{"formula": "a-HfO₂ (6.7 OH/nm²) bearing O-MoOF₃* from O-H* + MoOF₄ → O-MoOF₃* + HF", "case": "reaction MoOF3* + H2 → MoHF3(OH)*, 1.19 nm² supercell, gas pressure 10 Pa", "xc": "transition-state theory on optB88-vdW//r²SCAN+rVV10", "remark": "not checked against measurements; one patch of a glass that a learned potential made; the precursor's own reaction is doubtful; with estimated vibrations", "common logarithm of the forward reaction rate coefficient (per second, from the adsorbed state) at 250 °C": -7.0}
{"formula": "clean (100)-oriented TiN surface", "case": "reaction C2H5S* + H2 → EtSH + H* at a full inhibitor layer of ethanethiol (bound by EtSH → C2H5S* + ½ H2; 5.0 per nm²), 1.78 nm² supercell, gas pressure 10 Pa", "xc": "transition-state theory on r²SCAN+rVV10", "remark": "this method missed its lab check on layers' densities and losses; from a constrained structure, not a true saddle; the loss may only thin the layer; with estimated vibrations", "base-10 logarithm of the per-site net rate in s⁻¹ at 150 °C, assuming no competing reactions": -11.7, "base-10 logarithm of the per-site net rate in s⁻¹ at 250 °C, assuming no competing reactions": -8.1, "base-10 logarithm of the per-site net rate in s⁻¹ at 350 °C, assuming no competing reactions": -5.6, "base-10 logarithm of the per-site net rate in s⁻¹ at 450 °C, assuming no competing reactions": -3.9}